Computed values

Q: What does rev-vdW-DF2 give for NHNH on Rh(111)?
A: The shortest bond from adsorbate N to surface Rh is 1.98 Å, the N-H bond length within the adsorbate is 1.03 Å and the N-N bond length within the adsorbate is 1.36 Å.